Calculated properties

r2SCAN+rVV10 on rev-vdW-DF2 geometries run on adsorbate-free Ag(111) surface, ordered monolayer of the thiol C7H8S (R-SH → RS* + ½ H2, R = benzyl) (remark: this kind of calculation missed its lab check; without the metal adatoms that real thiolates bind) finished: packing density with the lowest energy per molecule (out of 3.47, 3.97 and 4.63) = 4.63 molecules/nm²
optB88-vdW on rev-vdW-DF2 geometries run on bare θ-TaN(0001), ending in Ta, ordered monolayer of the amine C4H11N (R-NH2 → RNH2*, R = butyl) (remark: this kind of calculation missed its lab check) finished: packing density with the lowest energy per molecule (out of 3.84, 4.48 and 5.38) = 3.84 molecules/nm²